Computed values

* O1 Se3 Te1 (P1, No. 1), -1.5% biaxial strain in the (001) plane: PBEsol (remark: doubtful) hole conductivity effective mass (directional harmonic mean) 0.733 mₑ
* Cs4Au2AsP (Amm2): TASK hole conductivity effective mass (directional harmonic mean) 1.116 mₑ
* Zr2S3Se (Pm): rev-vdW-DF2 hole conductivity effective mass (directional harmonic mean) 0.658 mₑ, VRH shear modulus G 24.88 GPa, E_Hill 60.57 GPa, polycrystalline Poisson's ratio ν (Hill average) 0.217
* C6 N6 Na2 Pt1 (P-31m, No. 162), +1.5% biaxial strain in the (0001) plane, other dimensions held: PBEsol (remark: doubtful) hole conductivity effective mass (directional harmonic mean) 4.060 mₑ
* layered perovskite strontium orthotitanate: WC hole conductivity effective mass (directional harmonic mean) 1.483 mₑ
* Be5 Cd3 S4 Se4 (P3m1, No. 156): PBEsol hole conductivity effective mass (directional harmonic mean) 0.365 mₑ
* 9R-zinc sulfide: WC hole conductivity effective mass (directional harmonic mean) 0.401 mₑ, VRH shear modulus G 29.06 GPa, E_Hill 76.77 GPa, single-crystal elastic constant C11 113.3 GPa, single-crystal elastic constant C12 53.34 GPa [lab value: ZnS (phase not stated): hole mass = 0.58 m_e (300 K, zincblende and wurtzite not distinguished); ZnS (sphalerite, F-43m): shear modulus = 32.3 GPa (isotropic polycrystalline average); ZnS (zincblende, F-43m): Young's modulus = 75 GPa]
* C7H8O2Te (P-1, No. 2), at 2 GPa: LDA hole conductivity effective mass (directional harmonic mean) 1.584 mₑ
* B1 Ba1 La1 S4 (C2/m, No. 12): vdW-DF-C09 hole conductivity effective mass (directional harmonic mean) 0.869 mₑ
* C2H8FN4O4P (Cc, No. 9): PBEsol+D3 (remark: doubtful) hole conductivity effective mass (directional harmonic mean) 9.033 mₑ
* C3H6N8 (P-1), at 3 GPa: r2SCAN+D3(BJ)-ATM hole conductivity effective mass (directional harmonic mean) 3.137 mₑ
* Al1 As2 In2 P1 (Pm, No. 6), +2% uniaxial strain along [001]: PBEsol (remark: doubtful: the gap is so narrow that the bands may be inverted) hole conductivity effective mass (directional harmonic mean) 0.069 mₑ